DFT results

Crystal  Method  Remark  Eth (thermochemical, 0 K) [eV]
gas-phase electron-impact dissociative ionization SiH₃(OAc) + e⁻ → OAc⁺ (rearranged) + SiH₃ + 2e⁻  ωB97M-V//ωB97X-D3(BJ)  not checked against measurements  12.56